Simulation summary

Formula; Symmetry; Case; Functional; Remark; Result
ordered In0.25Al0.75P; P-43m; point defect Rh_In, atomically ordered alloy; r2SCAN with HSE06 band edges; such peaks were too low in GaN; luminescence band maximum for radiative capture of a hole by the defect with charge -1 1.12 eV
amorphous gallium zinc oxide with an atomic Ga:Zn ratio of 1:1; -; O atom (bonded to 2 Ga and 1 Zn at 1.85 to 1.91 Å), sample 4, generated by quenching, no defect introduced; LAK on r2SCAN geometries; "such values missed their lab check; a learned potential made the glass"; ¹⁷O quadrupolar coupling constant C_Q 5.05 MHz
pristine (001) facet of m-HfO2; -; "surface Hf atom (bonded to 5 O, and to Cl of the adsorbate; 1.2 Å below the adsorbate-free surface's top heavy atom; one of 2 alike) beside reacted AlCl3 (split into AlCl2 (on Hf and O) and Cl (on Hf)), surface coverage 0.95 nm⁻²"; PBEsol ΔSCF on r2SCAN+rVV10 geometries; "its lab check passed, but had no case like this; the surface is metastable, as it has a lower form; other products may be lower; less sure for a transition metal in a compound"; E_B(Hf 4f7/2) − E_B(substrate Hf 4f7/2) 0.10 eV
N_i at the Σ5 (310)[001] STGB in fcc Cu; -; uniaxial tensile strain along the GB normal at 0 K with fixed transverse dimensions, one nitrogen atom per 0.20 nm² of GB, bicrystal of 40 sites, 3.6 Å wide at its narrowest, 12 Å between GBs; RPBE; not checked against measurements; relative change in theoretical tensile strength from the clean GB -26.4 %
single niobium adatom at a close-packed step of Mo(110); -; -; RPBE; -; adatom energy at the step bottom relative to the terrace -0.721 eV
RuAl; Pm-3m; Ga migration by the vacancy mechanism, on Al's site, paired with a vacancy of Al; DFT-r2SCAN; a structure wasn't relaxed in its final electronic state; "Bader charge on Ga at the saddle point 0.42 e; local magnetic moment on Ga in the transition state 0 μ_B; transition-state relaxation volume 1.8 Å³; d_min(Ga-Ru) at the TS 2.56 Å; d_min(Ga-Al) at the TS 2.95 Å"
wurtzite AlN; -; point defect Sb_N, spin-polarized, total moment 0 μB at charge state +4 and 1 μB at charge state +3, not the lowest-energy structure but a metastable one at charge state +3; DFT-r2SCAN; "one charge is never the lowest (negative U); the spin is unsure; a lower electronic state was found; an unsure charge correction; one charge would lose its carrier to a band; such values missed their lab check"; FWHM at 0 K of the luminescence from electron capture by a centre of charge +4 0.52 eV
the reaction SiH(CH3)3* → Si(CH3)3* + H* on Ir(111) precovered with 7.8 CH3 per nm²; -; 1.03 nm² cell; RPBE//rev-vdW-DF2; "the barrier may be too high, as the path starts above the reactants' lowest state; the layer rearranges into a higher form than its reference, and a lower one may exist; the clean surface's value is doubtful"; difference in gas-referenced transition-state energy between the covered and clean surfaces (covered − clean) 2.71 eV
α-cristobalite SiO2(101) with OSiMe3 and OH coverages of 2.4 and 2.4 nm⁻²; -; "C atom (in a molecule with no bond to the surface; bonded to H and 2 N; C-N 1.32 to 1.34 Å) of intact adsorbed 1,2,4-triazole, surface coverage 0.61 nm⁻²"; r2SCAN+rVV10; one of several forms of this termination; "length of the C–H bond 1.08 Å; height relative to the topmost heavy atom of the surface before adsorption 0.0 Å"
amorphous HfO2 on amorphous In3GaZn2O8; -; "Hf atom (bonded to 6 O at 2.00 to 2.27 Å; 3.1 Å from the defect's centre; 4.4 Å into the amorphous HfO2 from the interface) at an O vacancy (charge +2; 5.5 Å into the amorphous HfO2 from the interface) in a stack"; DFT-HSE06; "one small model of the interface; includes a wider rearrangement of the stack; atoms move off their sites"; q_IAO(Hf) in the ground state 1.61 e
hydroxylated (0001) surface of α-Al2O3 at a bridging OH coverage of 15.3 nm⁻²; -; band of the antisymmetric deformation of CH3 bonded to Al (10 modes per cell) at the reacting site after the step O-SiMe3* + Al2Me6 → O-Al2Me5* + SiMe4 (earlier: SiMe3(NMe2) binds at O-H and loses NMe2 as HNMe2), slab model with a cell area of 1.4 nm²; DFT-PBEsol; "such values missed their lab check in r2SCAN+rVV10; the product may have lower forms"; intensity-weighted average harmonic wavenumber 1390 cm^-1
Ir3Ta; Pm-3m; brittle cleavage parallel to the (111) crystallographic plane, L1₂ structure, cleaved between planes 2.25 Å apart, both faces terminated by mixed Ir–Ta layers; DFT-r2SCAN; -; "energy per unit area to pull the two half-crystals rigidly apart by 1.05 Å 3.767 J/m^2; energy per unit area to pull the two half-crystals rigidly apart by 1.4 Å 4.667 J/m^2; energy per unit area to pull the two half-crystals rigidly apart by 1.9 Å 5.424 J/m^2; energy per unit area to pull the two half-crystals rigidly apart by 2.6 Å 5.881 J/m^2; energy per unit area to pull the two half-crystals rigidly apart by 3.6 Å 6.071 J/m^2; unrelaxed cleavage energy at full separation 6.120 J/m^2"